At the r²SCAN level, substitutional P on the Ni sublattice at the Σ7 (321)/[1̄11] STGB in CsCl-type NiAl (solute in place of a boundary-plane Ni atom, 1 per 0.92 nm²) (remark: not checked against measurements; the solute relaxes over 1 Å off that site) shows a segregation energy relative to a substitutional site in bulk NiAl (negative = favorable segregation) of -1.19 eV.